First-principles data

Calculations on the (11-20) face of InZr4SiC2 in P-6m2 (6.6 Å thick) with r2SCAN+D3(BJ) yield a D(E) averaged from about 0.2 eV below to about 0.2 eV above E_F of 0.610 states/eV per atom.
Calculations on the (11-20) surface of Y2SnC in P63/mmc (7.2 Å film) with LDA (remark: doubtful) yield a D(E) averaged from about 0.2 eV below to about 0.2 eV above E_F of 0.502 states/eV per atom.
Calculations on the (0001) face of hcp cobalt in P6_3/mmc (6.0 Å thick) with LDA yield a D(E) averaged from about 0.2 eV below to about 0.2 eV above E_F of 1.191 states/eV per atom, a DOS spin polarization near E_F of -69.03 %, a highest spin moment of any atom of 1.658 μ_B, a magnetocrystalline anisotropy energy (positive for an easy axis) of 0.201 meV atom⁻¹, a magnetocrystalline anisotropy constant times film thickness, K·t (positive for an easy axis) of 1.889 mJ/m² and an orbital magnetic moment μ_L of the most magnetic species of 0.073 μ_B.
With LDA, we obtain for the (10-10) face of AlY6Te2 in P-62m (7.1 Å thick) a D(E) averaged from about 0.2 eV below to about 0.2 eV above E_F of 1.265 states/eV per atom.
Calculations on Cu4PdMg5 in P4/mmm with PBEsol yield a D(E) averaged from about 0.2 eV below to about 0.2 eV above E_F of 0.342 states/eV per atom.
With LDA, we obtain for the (10-11) face of Ni3Ge2 in R-3m (8.3 Å thick) a D(E) averaged from about 0.2 eV below to about 0.2 eV above E_F of 0.654 states/eV per atom.
With r2SCAN+rVV10, we obtain for CaAuAgIn in F-43m a D(E) averaged from about 0.2 eV below to about 0.2 eV above E_F of 0.379 states/eV per atom and an average electron speed at the Fermi level of 9.157 10⁵ m/s.
With mBEEF, we obtain for PdPt2B in Cmcm a D(E) averaged from about 0.2 eV below to about 0.2 eV above E_F of 0.477 states/eV per atom.
With r2SCAN, we obtain for the (0001) face of Cu3Pd3Pt in R-3 (8.7 Å thick) a D(E) averaged from about 0.2 eV below to about 0.2 eV above E_F of 0.985 states/eV per atom.
With HISS, we obtain for YHf2Rh3 in P4/mmm a D(E) averaged from about 0.2 eV below to about 0.2 eV above E_F of 0.429 states/eV per atom.
With vdW-DF3-opt2, we obtain for InZnAu2Ba in I-4m2 a D(E) averaged from about 0.2 eV below to about 0.2 eV above E_F of 0.529 states/eV per atom.
Calculations on the (100) surface of SrIn2Bi in Pmmn (9.7 Å film) with LDA yield a D(E) averaged from about 0.2 eV below to about 0.2 eV above E_F of 0.358 states/eV per atom.
Calculations on Si2Te3 (silicon telluride) in P-31m with rVV10 yield a D(E) averaged from about 0.2 eV below to about 0.2 eV above E_F of 0.385 states/eV per atom, a G_H of 12.72 GPa, an isotropic Young's modulus in the Voigt–Reuss–Hill (VRH) scheme of 33.66 GPa, a c11 of 72.01 GPa, a c12 of 29.42 GPa and a c13 of 16.84 GPa.
With HSE06, we obtain for the (110) face of Co5Si in P4/mmm (3.6 Å thick) (remark: doubtful: the cells may be in different spin or electronic states, so their differences needn't come from the stated change) a D(E) averaged from about 0.2 eV below to about 0.2 eV above E_F of 0.211 states/eV per atom, a DOS spin polarization near E_F of 10.17 % and a highest spin moment of any atom of 2.179 μ_B.
With PBEsol, we obtain for the (110) face of AgCoZr4 in P4/mmm (4.5 Å thick) a D(E) averaged from about 0.2 eV below to about 0.2 eV above E_F of 1.155 states/eV per atom and a highest spin moment of any atom of 0.000 μ_B.
With WC, we obtain for the (100) face of TiSc4N4 in I4/m (3.5 Å thick) a D(E) averaged from about 0.2 eV below to about 0.2 eV above E_F of 1.090 states/eV per atom.